* FeNiB2 [Pmc21]: PBE (remark: doubtful: it includes the strain energy of another functional's geometry) energy of mixing from FeB and NiB in the Pnma structure -24.18 meV/atom